Relaxed structures from a DFT study of Ru substituting for Al at the coincidence interface of RuAl(110) with O-terminated α-quartz SiO2(0001)

They can include metastable forms and reference structures, such as a clean host or a free molecule. Learned potentials proposed many of the starting structures, and made any amorphous part.

A periodic cell (Al65O72Ru67Si30, net moment 4.7 μB), relaxed in r2SCAN with the first 38 atoms held:
234
Lattice="0 8.4365 0 -14.9137 0 0 -0.4803 -0.4658 24.4985" pbc="T T T"
Si -7.204 1.386 21.048
Si -12.244 1.448 21.085
Si -4.684 5.603 21.059
Si -9.737 5.685 21.062
Si -2.287 1.564 21.209
Si -14.626 5.866 21.15
O -5.94 1.934 21.897
O -3.353 5.96 21.913
O -13.342 0.714 22.037
O -10.944 1.733 22.004
O -10.786 4.905 22.041
O -5.75 5.009 22.131
O -13.321 6.007 22.081
O -8.534 6.11 22.073
O -8.107 0.61 22.187
O -1.005 1.626 22.215
O -3.445 1.168 22.319
O -0.766 5.387 22.341
Al -2.356 5.418 23.339
Al -5.171 1.172 23.378
Al -14.395 1.254 23.397
Ru -10.044 3.383 23.498
Ru -6.549 3.363 23.513
Al -11.093 0.989 23.643
Al -8.234 5.227 23.639
Al -11.251 5.661 23.627
Ru -9.485 7.542 23.556
Ru -12.856 7.611 23.581
Ru -3.693 7.573 23.608
Al -8.305 1.555 23.715
Ru -0.801 3.388 23.709
Al -14.129 5.356 23.68
Ru -6.838 7.683 23.672
Al -2.236 1.227 23.808
Ru -3.743 3.349 23.796
Al -5.337 5.646 23.759
Ru -0.823 7.485 23.801
Ru -12.723 3.238 23.884
Ru -6.244 1.715 1.104
Ru -12.245 1.819 1.053
Ru -3.242 5.91 1.109
Ru -9.245 5.958 1.141
Ru -0.344 6.009 1.143
Ru -9.26 1.725 1.184
Ru -0.247 1.701 1.195
Ru -3.34 1.762 1.182
Al -7.767 3.842 1.165
Al -4.849 3.869 1.249
Ru -12.216 5.905 1.165
Ru -6.303 5.967 1.179
Al -10.74 8.048 1.157
Al -4.76 8.054 1.2
Al -1.743 3.819 1.295
Al -13.834 3.889 1.333
Al -10.621 3.867 1.323
Al -13.646 8.059 1.257
Al -7.782 8.066 1.261
Al -1.863 8.105 1.274
Al -13.69 1.729 3.319
Al -10.756 1.744 3.314
Al -7.736 1.715 3.292
Al -4.815 1.743 3.303
Al -1.79 1.727 3.293
Ru -12.23 3.843 3.334
Ru -3.295 3.836 3.313
Ru -6.297 3.854 3.301
Al -10.722 5.937 3.316
Al -4.757 5.947 3.27
Al -13.728 5.955 3.313
Al -7.787 5.969 3.308
Al -1.8 5.957 3.307
Ru -12.201 8.051 3.306
Ru -9.27 8.066 3.317
Ru -6.264 8.053 3.318
Ru -3.305 8.066 3.303
Ru -0.289 8.059 3.299
Ru -9.212 3.827 3.36
Ru -0.308 3.84 3.377
Ru -6.266 1.731 5.431
Ru -3.292 1.743 5.387
Ru -0.286 1.735 5.42
Al -10.771 3.834 5.434
Al -1.821 3.844 5.432
Al -4.797 3.852 5.396
Ru -6.264 5.967 5.403
Ru -3.278 5.96 5.399
Ru -0.31 5.951 5.431
Al -13.744 8.049 5.399
Al -10.705 8.058 5.436
Al -7.794 8.066 5.426
Al -4.756 8.069 5.406
Al -1.781 8.073 5.372
Ru -12.238 1.701 5.457
Ru -9.245 1.748 5.458
Al -13.675 3.844 5.457
Al -7.717 3.844 5.452
Ru -9.249 5.932 5.46
Ru -12.229 5.961 5.454
Al -10.785 1.714 7.51
Al -7.742 1.722 7.527
Al -4.732 1.756 7.518
Al -1.806 1.76 7.457
Ru -0.303 3.844 7.506
Ru -3.34 3.868 7.506
Al -13.755 5.914 7.521
Al -10.755 5.94 7.513
Al -7.742 5.975 7.479
Al -4.751 5.978 7.459
Ru -6.263 8.087 7.494
Ru -3.215 8.078 7.477
Al -13.725 1.759 7.556
Ru -9.217 3.831 7.623
Ru -6.281 3.845 7.626
Al -1.799 5.963 7.558
Ru -12.274 8.04 7.551
Ru -0.28 8.066 7.567
Ru -12.157 3.818 7.7
Ru -9.275 8.068 7.758
Al -1.848 3.965 9.45
Al -4.681 8.204 9.417
Ru -9.339 1.675 9.595
Al -13.926 3.832 9.617
Ru -9.259 5.995 9.577
Ru -6.243 5.979 9.578
Ru -0.389 1.722 9.663
Ru -6.217 1.788 9.699
Al -4.709 3.85 9.704
Ru -7.823 3.89 9.732
Ru -12.3 5.842 9.668
Ru -13.655 8.034 9.678
Al -1.785 8.014 9.666
Ru -12.283 1.78 9.844
Ru -3.141 1.79 9.761
Ru -3.403 6.031 9.761
Ru -0.304 5.956 9.787
Ru -11.053 8.051 9.766
Ru -7.49 8.068 9.846
Ru -10.414 3.855 9.88
Ru -9.32 7.945 11.43
Al -7.831 1.85 11.513
Ru -12.23 3.588 11.497
Al -10.818 5.921 11.642
Al -4.875 6.727 11.603
Al -4.638 1.581 11.711
Al -1.494 2.581 11.72
Al -1.973 5.661 11.725
Al -14.075 1.1 11.778
Al -7.644 5.984 11.764
Al -13.606 6.271 11.926
Al -10.517 1.825 11.995
O -4.669 -0.025 12.642
O -2.266 3.985 12.653
O -7.689 4.598 12.813
O -14.472 8.015 12.803
O -8.927 2.383 12.902
O -13.557 4.629 12.863
O -6.266 6.666 12.879
O -14.939 2.366 12.964
O -11.977 6.629 12.953
O -10.463 0.367 13.088
O -4.55 2.672 13.07
O -1.806 6.644 13.143
Si -8.423 3.644 13.824
Si -3.473 3.616 13.752
Si -0.819 7.669 13.839
Si -5.722 7.898 13.803
Si -14.087 3.473 13.871
Si -11.262 7.704 13.96
O -6.817 0.54 14.29
O -1.678 0.521 14.35
O -4.176 4.955 14.322
O -9.665 4.381 14.571
O -12.944 2.66 14.717
O -12.369 0.075 14.812
O -14.992 4.301 14.924
O -2.728 2.868 14.976
O -7.433 3.019 14.95
O -10.239 6.932 14.956
O -15.04 6.991 15.135
O -4.971 7.313 15.103
Si -12.356 1.458 15.649
Si -2.114 1.507 15.564
Si -7.084 1.566 15.551
Si -4.479 5.86 15.631
Si -9.683 5.588 15.661
Si -14.663 5.6 15.837
O -10.845 1.755 16.152
O -13.095 5.657 16.215
O -8.18 5.822 16.216
O -5.729 1.677 16.411
O -0.798 1.881 16.407
O -3.102 6.047 16.445
O -8.316 1.036 16.456
O -3.205 0.861 16.568
O -5.629 5.226 16.583
O -10.63 5.16 16.896
O -13.263 1.21 16.958
Si -9.713 1.316 17.238
O -0.608 5.437 17.184
Si -7.064 5.408 17.324
Si -4.566 1.139 17.393
Si -12.113 5.417 17.475
Si -14.735 1.383 17.578
Si -2.145 5.544 17.638
O -10.123 -0.05 18.014
O -4.998 -0.25 18.075
O -7.467 4.038 18.087
O -2.606 4.084 18.12
O -0.374 -0.009 18.18
O -9.562 2.511 18.314
O -12.616 4.114 18.283
O -6.996 6.578 18.438
O -12.106 6.704 18.453
O -4.351 2.221 18.579
O -14.676 2.489 18.75
O -2.195 6.605 18.856
Si -8.569 3.478 19.149
Si -3.546 3.437 19.25
Si -6.03 7.629 19.186
Si -11.099 7.764 19.154
Si -13.648 3.556 19.39
Si -1.231 7.782 19.383
O -6.892 0.395 19.812
O -11.96 0.532 19.789
O -4.534 4.555 19.836
O -9.347 4.717 19.822
O -14.529 4.758 20.001
O -2.176 0.449 20.069
O -10.298 7.032 20.348
O -7.917 2.657 20.363
O -5.216 6.97 20.397
O -2.619 2.956 20.493
O -15.121 7.245 20.505
O -12.831 2.867 20.586

A periodic cell (Al65O72Ru67Si30, net moment 4.5 μB), relaxed in r2SCAN with the first 38 atoms held:
234
Lattice="0 8.4365 0 -14.9137 0 0 -0.4803 -0.4658 24.4985" pbc="T T T"
Si -7.204 1.386 21.048
Si -12.244 1.448 21.085
Si -4.684 5.603 21.059
Si -9.737 5.685 21.062
Si -2.287 1.564 21.209
Si -14.626 5.866 21.15
O -5.94 1.934 21.897
O -3.353 5.96 21.913
O -13.342 0.714 22.037
O -10.944 1.733 22.004
O -10.786 4.905 22.041
O -5.75 5.009 22.131
O -13.321 6.007 22.081
O -8.534 6.11 22.073
O -8.107 0.61 22.187
O -1.005 1.626 22.215
O -3.445 1.168 22.319
O -0.766 5.387 22.341
Al -2.356 5.418 23.339
Al -5.171 1.172 23.378
Al -14.395 1.254 23.397
Ru -10.044 3.383 23.498
Ru -6.549 3.363 23.513
Al -11.093 0.989 23.643
Al -8.234 5.227 23.639
Al -11.251 5.661 23.627
Ru -9.485 7.542 23.556
Ru -12.856 7.611 23.581
Ru -3.693 7.573 23.608
Al -8.305 1.555 23.715
Ru -0.801 3.388 23.709
Al -14.129 5.356 23.68
Ru -6.838 7.683 23.672
Al -2.236 1.227 23.808
Ru -3.743 3.349 23.796
Al -5.337 5.646 23.759
Ru -0.823 7.485 23.801
Ru -12.723 3.238 23.884
Ru -6.239 1.717 1.101
Ru -12.247 1.821 1.052
Ru -3.24 5.911 1.111
Ru -9.244 5.959 1.14
Ru -0.344 6.01 1.145
Ru -9.26 1.725 1.181
Ru -0.248 1.701 1.197
Ru -3.338 1.761 1.185
Al -7.766 3.843 1.16
Al -4.844 3.869 1.245
Ru -12.217 5.905 1.165
Ru -6.301 5.967 1.178
Al -10.742 8.049 1.156
Al -4.756 8.054 1.204
Al -1.742 3.819 1.294
Al -13.835 3.889 1.333
Al -10.619 3.868 1.316
Al -13.649 8.06 1.259
Al -7.777 8.067 1.258
Al -1.863 8.106 1.28
Al -13.693 1.73 3.325
Al -10.753 1.741 3.31
Al -7.734 1.717 3.285
Al -4.809 1.745 3.309
Al -1.79 1.726 3.304
Ru -12.224 3.842 3.327
Ru -9.211 3.828 3.348
Ru -3.29 3.837 3.306
Ru -6.295 3.857 3.288
Al -10.722 5.941 3.316
Al -4.753 5.948 3.272
Al -13.722 5.954 3.319
Al -7.785 5.971 3.308
Al -1.801 5.959 3.315
Ru -12.206 8.054 3.305
Ru -9.265 8.067 3.304
Ru -6.258 8.055 3.321
Ru -3.303 8.068 3.318
Ru -0.291 8.056 3.31
Ru -0.309 3.841 3.375
Ru -6.271 1.739 5.424
Ru -0.285 1.748 5.436
Ru -9.243 1.757 5.45
Ru -3.289 1.751 5.412
Al -13.65 3.844 5.433
Al -10.772 3.837 5.423
Al -1.831 3.843 5.428
Al -7.707 3.852 5.434
Al -4.797 3.853 5.371
Ru -0.307 5.934 5.443
Ru -6.257 5.968 5.397
Ru -3.279 5.955 5.415
Al -13.752 8.051 5.402
Al -10.697 8.06 5.412
Al -7.789 8.067 5.41
Al -4.761 8.075 5.431
Al -1.78 8.073 5.395
Ru -12.227 1.698 5.461
Ru -9.248 5.928 5.458
Ru -12.217 5.968 5.467
Al -10.774 1.726 7.533
Al -7.738 1.722 7.531
Al -4.749 1.747 7.523
Al -1.796 1.74 7.487
Al -13.706 1.755 7.543
Ru -0.31 3.843 7.497
Ru -3.328 3.871 7.541
Al -13.746 5.922 7.514
Al -7.725 5.987 7.48
Al -4.762 5.999 7.471
Ru -12.261 8.035 7.548
Ru -6.285 8.093 7.502
Ru -3.22 8.085 7.516
Ru -9.206 3.834 7.578
Ru -6.261 3.848 7.59
Al -10.735 5.932 7.555
Al -1.801 5.984 7.551
Ru -9.319 8.066 7.643
Ru -0.263 8.062 7.598
Ru -12.16 3.824 7.695
Al -4.743 8.2 9.427
Ru -9.289 1.664 9.612
Ru -0.326 1.698 9.637
Al -13.942 3.832 9.619
Ru -1.788 3.972 9.583
Ru -9.161 6.032 9.612
Ru -6.223 5.961 9.601
Ru -6.21 1.812 9.719
Ru -3.18 1.798 9.73
Ru -7.818 3.891 9.677
Al -4.719 3.872 9.71
Ru -12.325 5.84 9.682
Ru -13.59 8.051 9.681
Ru -10.99 8.055 9.733
Al -7.561 8.105 9.668
Al -1.795 8.071 9.71
Ru -10.396 3.883 9.829
Ru -0.292 6.004 9.763
Ru -3.375 6.062 9.752
Ru -12.272 1.793 9.869
Al -7.799 1.859 11.528
Ru -12.219 3.617 11.487
Ru -9.274 7.893 11.486
Al -10.807 5.927 11.631
Al -4.892 6.74 11.599
Al -4.663 1.56 11.717
Al -1.527 2.649 11.656
Al -2.006 5.58 11.732
Al -14.12 1.104 11.781
Al -7.595 5.951 11.758
Al -13.582 6.322 11.943
Al -10.481 1.831 11.966
O -4.653 -0.041 12.658
O -2.302 3.966 12.726
O -7.63 4.575 12.818
O -13.58 4.654 12.836
O -14.48 7.999 12.796
O -14.944 2.378 12.939
O -8.912 2.399 12.899
O -11.97 6.65 12.947
O -6.29 6.695 12.887
O -10.453 0.395 13.077
O -4.58 2.645 13.082
O -1.795 6.611 13.114
Si -14.092 3.483 13.846
Si -3.515 3.581 13.793
Si -8.401 3.651 13.827
Si -0.835 7.648 13.83
Si -5.719 7.903 13.818
Si -11.247 7.728 13.946
O -1.695 0.496 14.347
O -6.808 0.551 14.304
O -4.222 4.925 14.351
O -9.645 4.407 14.552
O -12.933 2.674 14.681
O -12.362 0.091 14.796
O -14.99 4.294 14.918
O -10.227 6.953 14.945
O -2.784 2.829 15.02
O -7.434 3.024 14.973
O -15.048 6.979 15.126
O -4.978 7.303 15.116
Si -12.351 1.478 15.629
Si -2.129 1.473 15.572
Si -7.078 1.571 15.567
Si -4.492 5.85 15.65
Si -9.676 5.606 15.65
Si -14.665 5.592 15.832
O -10.84 1.769 16.141
O -13.098 5.657 16.21
O -8.178 5.835 16.221
O -5.72 1.676 16.423
O -0.806 1.864 16.398
O -3.102 6.036 16.442
O -8.312 1.038 16.468
O -3.199 0.813 16.59
O -5.633 5.23 16.618
O -13.262 1.232 16.935
O -10.631 5.171 16.878
Si -9.717 1.319 17.235
O -0.608 5.429 17.18
Si -7.077 5.41 17.339
Si -4.562 1.124 17.404
Si -12.111 5.42 17.467
Si -14.731 1.387 17.567
Si -2.143 5.542 17.637
O -10.133 -0.049 18.004
O -5.011 -0.263 18.08
O -7.482 4.033 18.087
O -2.602 4.085 18.129
O -15.266 -0.006 18.183
O -9.574 2.508 18.32
O -12.609 4.117 18.279
O -12.107 6.704 18.45
O -7.018 6.573 18.461
O -4.338 2.21 18.586
O -14.674 2.498 18.735
O -2.188 6.613 18.847
Si -8.579 3.474 19.152
Si -6.041 7.623 19.194
Si -11.1 7.764 19.151
Si -3.545 3.436 19.254
Si -13.644 3.559 19.384
Si -1.222 7.787 19.379
O -6.897 0.396 19.813
O -11.961 0.53 19.79
O -4.536 4.554 19.835
O -9.354 4.714 19.823
O -14.524 4.76 19.998
O -2.169 0.454 20.064
O -10.296 7.031 20.344
O -7.92 2.656 20.366
O -5.22 6.97 20.404
O -2.62 2.96 20.501
O -15.122 7.245 20.507
O -12.832 2.865 20.58

A periodic cell (Al65O72Ru67Si30, net moment 2 μB), relaxed in r2SCAN with the first 38 atoms held:
234
Lattice="0 8.4365 0 -14.9137 0 0 -0.4803 -0.4658 24.4985" pbc="T T T"
Si -7.204 1.386 21.048
Si -12.244 1.448 21.085
Si -4.684 5.603 21.059
Si -9.737 5.685 21.062
Si -2.287 1.564 21.209
Si -14.626 5.866 21.15
O -5.94 1.934 21.897
O -3.353 5.96 21.913
O -13.342 0.714 22.037
O -10.944 1.733 22.004
O -10.786 4.905 22.041
O -5.75 5.009 22.131
O -13.321 6.007 22.081
O -8.534 6.11 22.073
O -8.107 0.61 22.187
O -1.005 1.626 22.215
O -3.445 1.168 22.319
O -0.766 5.387 22.341
Al -2.356 5.418 23.339
Al -5.171 1.172 23.378
Al -14.395 1.254 23.397
Ru -10.044 3.383 23.498
Ru -6.549 3.363 23.513
Al -11.093 0.989 23.643
Al -8.234 5.227 23.639
Al -11.251 5.661 23.627
Ru -9.485 7.542 23.556
Ru -12.856 7.611 23.581
Ru -3.693 7.573 23.608
Al -8.305 1.555 23.715
Ru -0.801 3.388 23.709
Al -14.129 5.356 23.68
Ru -6.838 7.683 23.672
Al -2.236 1.227 23.808
Ru -3.743 3.349 23.796
Al -5.337 5.646 23.759
Ru -0.823 7.485 23.801
Ru -12.723 3.238 23.884
Ru -6.239 1.717 1.102
Ru -12.247 1.823 1.053
Ru -3.242 5.91 1.111
Ru -9.244 5.959 1.14
Ru -0.344 6.011 1.144
Ru -9.261 1.726 1.181
Ru -0.247 1.702 1.195
Ru -3.342 1.764 1.182
Al -7.765 3.843 1.168
Ru -12.217 5.905 1.165
Ru -6.301 5.967 1.179
Al -10.741 8.049 1.153
Al -4.759 8.054 1.198
Al -1.741 3.821 1.3
Al -13.837 3.891 1.334
Al -10.619 3.869 1.318
Al -4.846 3.871 1.25
Al -13.646 8.06 1.252
Al -7.778 8.067 1.257
Al -1.865 8.106 1.276
Al -13.692 1.733 3.321
Al -10.756 1.743 3.312
Al -7.736 1.718 3.287
Al -4.812 1.747 3.313
Al -1.79 1.727 3.299
Ru -12.227 3.844 3.332
Ru -3.292 3.836 3.319
Ru -6.292 3.857 3.301
Al -10.723 5.941 3.316
Al -4.752 5.944 3.276
Al -13.723 5.954 3.315
Al -7.789 5.968 3.309
Al -1.804 5.958 3.311
Ru -12.207 8.054 3.302
Ru -9.269 8.067 3.301
Ru -6.258 8.053 3.314
Ru -3.31 8.069 3.305
Ru -0.285 8.059 3.292
Ru -9.216 3.827 3.352
Ru -0.308 3.842 3.381
Ru -6.273 1.724 5.436
Ru -3.287 1.727 5.411
Ru -0.283 1.743 5.423
Al -10.778 3.837 5.427
Al -7.711 3.848 5.437
Al -1.828 3.847 5.441
Al -4.785 3.853 5.398
Ru -0.305 5.948 5.425
Ru -6.261 5.975 5.407
Ru -3.276 5.978 5.419
Al -13.754 8.053 5.397
Al -10.703 8.062 5.412
Al -7.803 8.065 5.394
Al -4.767 8.07 5.42
Al -1.759 8.073 5.355
Ru -12.236 1.701 5.463
Ru -9.249 1.756 5.45
Al -13.667 3.847 5.452
Ru -9.255 5.927 5.46
Ru -12.222 5.969 5.467
Al -10.779 1.724 7.532
Al -7.753 1.722 7.524
Al -4.748 1.778 7.514
Al -1.787 1.777 7.465
Ru -0.283 3.849 7.503
Ru -3.33 3.87 7.535
Al -13.757 5.927 7.516
Al -7.736 5.986 7.474
Al -4.76 5.965 7.472
Al -1.777 5.952 7.549
Ru -12.272 8.044 7.544
Ru -6.265 8.095 7.526
Ru -3.205 8.075 7.514
Al -13.721 1.758 7.562
Ru -9.216 3.834 7.588
Ru -6.291 3.843 7.599
Al -10.74 5.939 7.555
Ru -9.311 8.066 7.643
Ru -0.298 8.072 7.582
Ru -12.154 3.827 7.7
Al -1.793 3.96 9.452
Ru -4.691 8.208 9.512
Ru -9.293 1.663 9.612
Al -13.919 3.834 9.627
Ru -9.164 6.038 9.619
Ru -6.239 5.963 9.567
Ru -0.375 1.722 9.678
Ru -6.219 1.82 9.714
Ru -3.166 1.82 9.735
Ru -7.837 3.893 9.693
Al -4.759 3.884 9.712
Ru -12.324 5.848 9.679
Ru -3.346 6.002 9.727
Ru -13.615 8.048 9.671
Al -1.798 8.038 9.709
Ru -10.997 8.054 9.727
Al -7.541 8.107 9.693
Ru -10.402 3.886 9.838
Ru -0.289 5.981 9.79
Ru -12.273 1.794 9.863
Al -7.813 1.881 11.528
Ru -12.211 3.612 11.503
Al -4.867 6.837 11.55
Ru -9.278 7.904 11.482
Al -10.818 5.934 11.633
Al -4.653 1.548 11.711
Al -1.472 2.587 11.718
Al -1.949 5.649 11.722
Al -14.074 1.105 11.783
Al -7.59 5.948 11.754
Al -13.605 6.29 11.938
Al -10.485 1.837 11.974
O -4.604 0.002 12.728
O -2.251 3.986 12.652
O -6.278 6.754 12.82
O -14.471 8.012 12.801
O -8.915 2.426 12.897
O -13.546 4.642 12.867
O -7.62 4.616 12.868
O -11.975 6.657 12.943
O -14.923 2.371 12.974
O -4.543 2.691 13.03
O -10.448 0.399 13.082
O -1.811 6.649 13.131
Si -3.475 3.62 13.738
Si -8.409 3.667 13.842
Si -0.824 7.671 13.833
Si -5.717 7.916 13.819
Si -14.076 3.485 13.876
Si -11.25 7.73 13.945
O -1.676 0.528 14.34
O -6.816 0.559 14.302
O -4.18 4.953 14.319
O -9.663 4.41 14.561
O -12.927 2.682 14.72
O -12.364 0.096 14.795
O -14.99 4.308 14.924
O -10.233 6.958 14.949
O -2.74 2.865 14.964
O -7.453 3.024 14.987
O -15.048 6.996 15.131
O -5.024 7.283 15.126
Si -12.352 1.47 15.647
Si -2.121 1.508 15.556
Si -7.09 1.569 15.57
Si -4.494 5.839 15.636
Si -9.682 5.612 15.657
Si -14.668 5.608 15.838
O -10.842 1.759 16.158
O -13.101 5.67 16.218
O -8.18 5.833 16.22
O -5.733 1.682 16.427
O -0.809 1.885 16.405
O -3.116 6.042 16.446
O -8.316 1.026 16.474
O -3.212 0.856 16.556
O -5.633 5.191 16.592
O -13.27 1.213 16.945
O -10.634 5.18 16.888
Si -9.716 1.311 17.247
O -0.616 5.444 17.182
Si -7.068 5.401 17.326
Si -4.564 1.137 17.396
Si -12.116 5.422 17.474
Si -14.74 1.386 17.571
Si -2.152 5.547 17.637
O -10.131 -0.058 18.014
O -4.994 -0.252 18.079
O -7.481 4.033 18.087
O -2.604 4.086 18.123
O -0.375 -0.005 18.177
O -9.572 2.503 18.327
O -12.615 4.113 18.276
O -6.99 6.571 18.441
O -12.115 6.701 18.463
O -4.34 2.216 18.584
O -14.676 2.492 18.744
O -2.2 6.611 18.853
Si -8.576 3.475 19.153
Si -6.029 7.627 19.187
Si -11.104 7.761 19.158
Si -3.543 3.438 19.252
Si -13.646 3.556 19.386
Si -1.231 7.784 19.38
O -6.893 0.394 19.812
O -11.963 0.531 19.789
O -4.534 4.554 19.836
O -9.352 4.716 19.822
O -14.526 4.758 20
O -2.175 0.451 20.068
O -7.918 2.658 20.367
O -10.299 7.032 20.351
O -5.216 6.971 20.401
O -2.616 2.959 20.497
O -15.123 7.243 20.502
O -12.83 2.866 20.582

A periodic cell (Al65O72Ru67Si30, net moment 3.9 μB), relaxed in r2SCAN with the first 38 atoms held:
234
Lattice="0 8.4365 0 -14.9137 0 0 -0.4803 -0.4658 24.4985" pbc="T T T"
Si -7.204 1.386 21.048
Si -12.244 1.448 21.085
Si -4.684 5.603 21.059
Si -9.737 5.685 21.062
Si -2.287 1.564 21.209
Si -14.626 5.866 21.15
O -5.94 1.934 21.897
O -3.353 5.96 21.913
O -13.342 0.714 22.037
O -10.944 1.733 22.004
O -10.786 4.905 22.041
O -5.75 5.009 22.131
O -13.321 6.007 22.081
O -8.534 6.11 22.073
O -8.107 0.61 22.187
O -1.005 1.626 22.215
O -3.445 1.168 22.319
O -0.766 5.387 22.341
Al -2.356 5.418 23.339
Al -5.171 1.172 23.378
Al -14.395 1.254 23.397
Ru -10.044 3.383 23.498
Ru -6.549 3.363 23.513
Al -11.093 0.989 23.643
Al -8.234 5.227 23.639
Al -11.251 5.661 23.627
Ru -9.485 7.542 23.556
Ru -12.856 7.611 23.581
Ru -3.693 7.573 23.608
Al -8.305 1.555 23.715
Ru -0.801 3.388 23.709
Al -14.129 5.356 23.68
Ru -6.838 7.683 23.672
Al -2.236 1.227 23.808
Ru -3.743 3.349 23.796
Al -5.337 5.646 23.759
Ru -0.823 7.485 23.801
Ru -12.723 3.238 23.884
Ru -6.243 1.713 1.101
Ru -12.249 1.818 1.055
Ru -3.241 5.907 1.109
Ru -9.247 5.954 1.14
Ru -0.344 6.007 1.145
Ru -9.262 1.724 1.182
Ru -0.247 1.698 1.197
Ru -3.342 1.76 1.181
Al -7.769 3.841 1.164
Al -4.849 3.867 1.245
Ru -12.219 5.904 1.169
Ru -6.304 5.964 1.179
Al -10.742 8.047 1.159
Al -4.758 8.051 1.2
Al -1.74 3.817 1.297
Al -13.834 3.887 1.336
Al -10.626 3.865 1.321
Al -13.65 8.056 1.26
Al -7.783 8.063 1.259
Al -1.864 8.103 1.278
Al -13.696 1.724 3.326
Al -10.76 1.736 3.313
Al -7.735 1.713 3.286
Al -4.819 1.739 3.303
Al -1.79 1.723 3.298
Ru -12.232 3.839 3.343
Ru -3.296 3.831 3.305
Ru -6.298 3.853 3.292
Al -10.724 5.936 3.319
Al -4.755 5.942 3.268
Al -13.729 5.952 3.322
Al -7.793 5.963 3.308
Al -1.803 5.953 3.31
Ru -12.21 8.048 3.312
Ru -6.262 8.048 3.317
Ru -9.268 8.062 3.309
Ru -3.307 8.064 3.312
Ru -0.293 8.054 3.308
Ru -9.219 3.821 3.351
Ru -0.308 3.836 3.378
Ru -9.246 1.74 5.444
Ru -6.272 1.732 5.428
Ru -3.299 1.727 5.389
Ru -0.287 1.736 5.434
Al -10.77 3.826 5.438
Al -7.723 3.838 5.436
Al -4.789 3.844 5.382
Al -1.838 3.835 5.42
Ru -0.315 5.932 5.438
Ru -6.264 5.951 5.396
Ru -3.284 5.958 5.401
Al -13.753 8.04 5.406
Al -10.712 8.05 5.419
Al -7.787 8.056 5.413
Al -4.774 8.061 5.424
Al -1.773 8.064 5.391
Ru -12.239 1.7 5.47
Al -13.678 3.837 5.465
Ru -9.254 5.921 5.46
Ru -12.225 5.95 5.473
Al -1.822 1.741 7.441
Al -10.765 1.712 7.508
Al -7.746 1.701 7.531
Al -4.742 1.738 7.532
Ru -0.301 3.829 7.523
Ru -3.341 3.855 7.503
Al -13.757 5.914 7.512
Al -10.743 5.919 7.545
Al -7.729 5.976 7.483
Al -4.76 5.974 7.463
Ru -6.275 8.078 7.507
Ru -3.218 8.065 7.495
Al -13.709 1.731 7.565
Ru -9.218 3.822 7.594
Ru -6.285 3.828 7.583
Al -1.807 5.958 7.551
Ru -12.274 8.029 7.57
Ru -9.323 8.046 7.642
Ru -0.274 8.054 7.618
Ru -12.185 3.807 7.785
Al -4.705 8.192 9.428
Al -1.877 3.962 9.454
Ru -9.311 1.655 9.604
Ru -0.408 1.695 9.647
Ru -9.165 6.01 9.615
Ru -6.213 5.953 9.597
Ru -6.212 1.779 9.719
Al -4.749 3.827 9.683
Ru -7.8 3.878 9.688
Ru -12.31 5.839 9.661
Ru -13.625 8.037 9.707
Ru -10.981 8.01 9.746
Al -1.821 7.979 9.695
Al -7.567 8.09 9.66
Ru -12.182 1.739 9.802
Ru -3.115 1.778 9.771
Ru -13.957 3.754 9.768
Ru -0.281 5.919 9.776
Ru -3.397 6.013 9.768
Ru -10.379 3.87 9.872
Al -7.82 1.862 11.52
Ru -12.228 3.683 11.488
Ru -9.26 7.888 11.488
Al -10.807 5.943 11.646
Al -4.881 6.729 11.61
Al -4.649 1.572 11.712
Al -1.483 2.593 11.725
Al -1.982 5.67 11.729
Al -14.01 1.149 11.764
Al -7.591 5.944 11.755
Al -10.518 1.823 11.931
Al -13.579 6.358 11.955
O -4.651 -0.029 12.659
O -2.256 3.999 12.656
O -7.611 4.566 12.814
O -14.448 8.044 12.799
O -14.911 2.4 12.939
O -8.945 2.419 12.876
O -13.545 4.702 12.881
O -11.965 6.684 12.947
O -6.289 6.702 12.882
O -10.448 0.413 13.073
O -4.537 2.673 13.065
O -1.777 6.666 13.129
Si -3.471 3.626 13.748
Si -8.419 3.656 13.812
Si -0.801 7.697 13.832
Si -5.723 7.914 13.811
Si -14.068 3.513 13.857
Si -11.241 7.753 13.95
O -1.66 0.55 14.339
O -6.815 0.56 14.296
O -4.177 4.969 14.309
O -9.655 4.436 14.526
O -12.927 2.699 14.707
O -12.357 0.115 14.798
O -14.993 4.315 14.915
O -2.727 2.887 14.978
O -7.47 3.021 14.969
O -10.226 6.976 14.953
O -15.031 7.011 15.129
O -4.985 7.315 15.112
Si -12.35 1.493 15.643
Si -2.115 1.522 15.56
Si -7.094 1.574 15.562
Si -9.678 5.62 15.642
Si -4.485 5.861 15.628
Si -14.664 5.615 15.829
O -10.84 1.78 16.156
O -13.097 5.666 16.21
O -8.178 5.836 16.212
O -5.738 1.692 16.42
O -0.809 1.894 16.418
O -3.108 6.046 16.442
O -3.215 0.864 16.547
O -8.317 1.028 16.468
O -5.633 5.217 16.576
O -13.266 1.234 16.942
O -10.631 5.174 16.868
Si -9.715 1.321 17.243
O -0.611 5.45 17.173
Si -7.066 5.411 17.319
Si -4.567 1.145 17.388
Si -12.109 5.421 17.464
Si -14.734 1.394 17.576
Si -2.146 5.552 17.634
O -10.132 -0.047 18.012
O -4.996 -0.244 18.074
O -7.472 4.042 18.083
O -2.598 4.092 18.125
O -0.362 -0.001 18.18
O -9.563 2.512 18.323
O -12.608 4.116 18.274
O -6.99 6.579 18.434
O -12.105 6.701 18.451
O -4.338 2.224 18.575
O -14.671 2.496 18.751
O -2.194 6.617 18.848
Si -8.567 3.481 19.15
Si -6.027 7.631 19.184
Si -11.102 7.763 19.154
Si -3.54 3.441 19.25
Si -13.638 3.561 19.387
Si -1.225 7.788 19.379
O -6.891 0.395 19.813
O -11.965 0.529 19.79
O -4.533 4.554 19.836
O -9.346 4.719 19.822
O -14.52 4.762 19.997
O -2.172 0.453 20.066
O -10.298 7.032 20.347
O -7.911 2.66 20.363
O -5.213 6.97 20.395
O -2.617 2.958 20.496
O -15.122 7.244 20.504
O -12.823 2.869 20.582
